{"formula": "Bi8Te9S3", "sg": "Pm", "xc": "HSE06+D3", "energy of mixing from Bi2S3 and Bi2Te3 in the Pnma structure [meV/atom]": 20.56}
{"formula": "Bi4TeS5", "sg": "Pmn2_1", "xc": "r²SCAN+D3(BJ)", "energy of mixing from Bi2S3 and Bi2Te3 in the Pnma structure [meV/atom]": 28.64}